formula & space group & case & functional & remark & result & experiment \\
\hline
Hf3TiO8 & P-4m2 & - & PBEsol & - & formation energy per atom -3.36 eV per atom & - \\
PtZn$_8$ & I4/mmm & -1% isotropic strain within the (001) plane & r2SCAN & - & electronic DOS in a window of about ±0.2 eV centered on the Fermi energy 0.241 states/eV per atom; average in-plane stress (tensile positive) -1.302 GPa & - \\
CsGaCl$_3$ & Pm-3m & starting from the Pm-3m structure & SevenNet-0 (machine-learned potential) & - & formation energy per atom -1.47 eV per atom & - \\
MgCdSn$_2$O$_4$ & Pmm2 & - & rev-vdW-DF2 & - & median of the energy distribution of optical transitions 2.364 eV & - \\
CaMgAg4Si2S8 & Amm2 & - & HSE06 & - & calculated band gap E$_g$ 2.61 eV & - \\
MgVO$_3$ & Cmcm & -2% isotropic strain within the (010) plane & rSCAN & - & R(589 nm) 15.73 %; index of refraction at 589 nm 2.279; Im(ñ) at 589 nm 0.256; index of refraction at 193 nm 1.932; Im(ñ) at 193 nm 0.932 & - \\
La$_6$In$_2$N & Fm-3m & - & vdW-DF-cx & - & calculated band gap E$_g$ 0.00 eV & - \\
ordered HgS$_{0.75}$Te$_{0.25}$ & Pm & - & PET-OMat-S (machine-learned potential) & - & compression modulus 44 GPa & - \\
HgCd$_3$Zn$_4$Te$_8$ & R3m & +2.4% [0001]/[1-100] shear strain & HSE06 & - & calculated E$_g$ (direct) 1.345 eV; elastic strain energy 0.989 meV atom⁻¹; shear component of the stress tensor 0.407 GPa & - \\
Bi$_4$As$_2$Se$_3$ & P-3m1 & - & MACE-MPA-0+D3(BJ) (machine-learned potential) & - & lowest zone-center optical phonon frequency (negative if imaginary) 23.94 1/cm & - \\
Ga$_2$PN & Pmc2$_1$ & - & evGW0@r2SCAN & - & calculated band gap E$_g$ 1.27 eV & - \\
rhombohedral BiAlO3 & R3c & +2.4% uniaxial strain along [11-20], other dimensions held & DSH & - & calculated E$_g$ (direct) 4.938 eV & - \\
Au$_4$Pb & I4/m & - & HSE06 & doubtful: it relaxed to a cell whose proportions differ from the given one's by over 8%; without LO-TO splitting & highest optical phonon frequency at Γ 135 1/cm & - \\
C$_5$H$_{10}$N$_2$NiO$_8$ & P-1 & under 4 GPa pressure & BEEF-vdW & without LO-TO splitting & highest optical phonon frequency at Γ 3600 1/cm & - \\
CrCu$_4$ & I4/m & - & SevenNet-l3i5 (machine-learned potential) & without LO-TO splitting & highest optical phonon frequency at Γ 218 1/cm & - \\
SrCu2O4 & I41/a & +2.4% shear strain between [110] and [001] & HSE06 & - & calculated band gap E$_g$ 2.23 eV & - \\
Mn$_2$Ir & C2/m & - & v2-sregTM & - & calculated band gap E$_g$ 0.00 eV & - \\
V$_2$TiSi$_2$C$_5$ & P3m1 & - & PET-OMat-S (machine-learned potential) & without LO-TO splitting & highest optical phonon frequency at Γ 789 1/cm & - \\
Li2PbSnS2Se2 & P2 & +1.5% biaxial strain in the (001) plane, other dimensions held & HSE06 & - & avg. NN distance r$_{NN}$ 2.519 angstrom; shortest S nearest-neighbour distance 2.394 angstrom; distance from sulfur to the furthest atom in its first coordination sphere 2.511 angstrom & - \\
Sc$_5$NbRu$_8$In$_2$ & P2/m & - & N12 & - & electronic DOS in a window of about ±0.4 eV centered on the Fermi energy 0.789 states/eV per atom & - \\
ScPbIO$_6$ & P312 & - & WC & - & calculated E$_g$ (direct) 1.964 eV & - \\
calcium orthovanadate & C2/m & -2.25% [010] uniaxial strain & evGW@r2SCAN & - & calculated E$_g$ (direct) 7.193 eV & unstrained Ca3V2O8 (R3c): optical gap 3.5 eV (fundamental absorption boundary, optical absorption) \\
Mg$_2$Sc$_2$Pt$_3$ & R-3m & -3% isotropic strain within the (0001) plane & PBEsol & - & mean atomic volume 17.7 Å^3/atom & - \\
SrMnIn3 & Pm-3m & +2% uniaxial strain along [001] & HSE06 & - & calculated band gap E$_g$ 0.00 eV & - \\